When C40 VSi2 in P6222 is calculated with GGA-PBEsol, the ΔEf is -0.59 eV/atom. In experiments on VSi2 (P6222), the formation enthalpy is -122 kJ/mol (298 K, Knudsen effusion mass spectrometry).
We ran MACE-MPA-0 (machine-learned potential) on IrCo4Ni3 in P3m1 and found that its B0 is 226 GPa.
When the (001) surface plane of thallium chloride in Fm-3m (19.0 Å slab) is calculated with GW (G0W0@r2SCAN), the computed energy gap is 4.69 eV. As measured, bulk TlCl (cubic, Pm-3m) has a band gap of 3.2 eV.
We ran DFT-LDA on the (110) surface of CV2 in Pbcn (7.1 Å film) and found that its vacuum work function is 3.40 eV.
When the (100) surface plane of Zn3Zr2 in Fdd2 (4.6 Å slab) is calculated with GGA-PBEsol, the density of states N(E) averaged over approximately EF ± 0.2 eV is 0.913 states/eV per atom.
When the (110) surface plane of AuTiZn2 in F-43m (11.0 Å slab) is calculated with r2SCAN+SOC, the density of states N(E) averaged over approximately EF ± 0.2 eV is 0.422 states/eV per atom.
When the neutral C vacancy (next to 2 Ta and 4 Ti) in C4TaTi3 in Cmmm (32-atom supercell, elemental reference states) is calculated with r²SCAN, the formation energy is 1.10 eV.
When HfTiSi in P4/nmm is calculated with GGA-PBEsol (remark: without LO-TO splitting), the top zone-centre optical mode is 366 cm-1.
When the (100) surface plane of Bi2Mg2Sr in C2/m (9.8 Å slab) is calculated with WC, the computed energy gap is 0.00 eV.
When LuN6W2Y in C2/c is calculated with GGA-PBEsol, the excess enthalpy over a mechanical mixture of C2/c YWN3 and C2/c LuWN3 is 11.44 meV/atom and the hole eff. mass (directional harmonic avg.) is 0.872 m₀.
We ran DFT-LDA on the (110) surface plane of CrNb in Pm-3m (10.8 Å slab) and found that its vacuum work function is 4.38 eV.
We ran r2SCAN+D3(BJ)-ATM on Zn substituting for Sn in Ca3PtGa3Sn2 in P31m (1 in 6) (remark: doubtful: it includes the strain energy of another functional's geometry) and found that its substitution energy is 0.76 eV.
We ran HSE on the (001) surface plane of α-B2CU (4.1 Å slab) and found that its vacuum work function is 4.50 eV.
When AlCa3O in Pm-3m is calculated with r2SCAN+rVV10, the density of states N(E) averaged over approximately EF ± 0.4 eV is 0.523 states/eV per atom.
When the neutral Ag vacancy in Ag2SiSnTe4 in Fmm2 (supercell of 32 atoms) is calculated with r²SCAN, the mean outward relaxation of the nearest neighbours around the defect is -0.167 angstrom and the largest atomic shift in the host crystal is 0.321 angstrom.
We ran r²SCAN on the (110) surface plane of Hf5In in P4/mmm (4.4 Å slab) and found that its E_surf is 1.57 J m⁻².
When neutral Ba on the Pb site (site 1 of 2) in BaO9Pb2Ti3 in Pm (supercell of 30 atoms) is calculated with DFT-LDA, the computed width of the largest electronic gap close to EF is 1.992 eV and the computed energy gap between occupied and unoccupied states is 1.992 eV.
When Pd substituting for Hf in rock-salt HfC in Fm-3m (1 in 16) is calculated with HSE, the substitution energy is 5.63 eV.
When the (100) surface plane of AgAuK2S2 in C2/m (12.1 Å slab) is calculated with optB86b-vdW (remark: doubtful: it includes the strain energy of another functional's geometry), the E_surf is 0.48 J m⁻².
When Na2TlNbO4 in I-42m is calculated with GGA-PBEsol, the mean atomic volume is 16.3 Å³/atom.
We ran MACE-MPA-0 (machine-learned potential) on the neutral H interstitial in Al5RuTaTi in P4/mmm (32-atom supercell, elemental reference states) and found that its formation energy is -0.07 eV.
When the (11-20) surface plane of GeRuTa in P-6m2 (8.5 Å slab) is calculated with r²SCAN, the density of states N(E) averaged over approximately EF ± 0.2 eV is 0.814 states/eV per atom.
We ran rVV10 on a freestanding sheet of Pt2S6Zr in C2/m (1L) and found that its CBM depth below vacuum is 5.02 eV.
We ran r2SCAN+D3(BJ) on the neutral B interstitial in AlGe3Sr2Zn4 in P-4m2 (supercell of 30 atoms) and found that its density of states N(E) averaged over approximately EF ± 0.4 eV is 0.209 states/eV per atom.